Simulation summary

Crystal & Symmetry & Method & Sb quadrupolar coupling constant C$_Q$ (absolute value) [MHz] & Highest NQR transition frequency for Sb [MHz] & Sulfur electric field gradient (V$_{zz}$) [×10²¹ V/m²] & S-site field-gradient asymmetry parameter & S quadrupolar coupling constant C$_Q$ (absolute value) [MHz] & Highest NQR transition frequency for S [MHz] \\
\hline
rhombohedral RbSb(SO$_4$)$_2$ & #155 & DFT-r2SCAN & 47.4 & 14.2 & -2.87 & 0.00 & 4.81 & 2.41 \\